## trigonal Cu₂ScLuSi₂ in P-3m1, no. 164, (1,1) superlattice
r²SCAN results
volume: 16.7 Å³/atom

## cubic AgPdY₂ in Fm-3m, no. 225
PET-OMAD-S (machine-learned potential) results
volume: 21.7 Å³/atom